First-principles data

Task: estimate the r²SCAN on r²SCAN+rVV10 geometries result for an I atom (bonded to Si, and to Ru of the surface; one of 2 alike) of intact adsorbed SiH2I2 on bare RuAl(110) (coverage 1.00 per nm²) (remark: at best metastable, as a reacted form is lower).
Answer: initial-state Bader charge of I (no core hole) -0.42 e, QTAIM charge of I in the presence of the core hole, including the hole's charge -0.06 e and number of electrons gained by the adsorbate on core-hole formation from Bader analysis, which overestimates the charge transfer 0.75